Computed values

Pb2Si2Ge3C (Fmm2, orthorhombic) was studied in DFT-PBE (remark: doubtful: it includes the strain energy of another functional's geometry), where its energy of mixing from PbSiGe2 and PbSiC2 in the P-4m2 structure equals 82.05 meV/atom.